We ran GGA-PBE on Ge2Si3O10 in C2 (+0.5% isotropic strain within the (001) plane) and found that its longest center-to-vertex distance in the Si coordination polyhedron is 1.643 angstrom.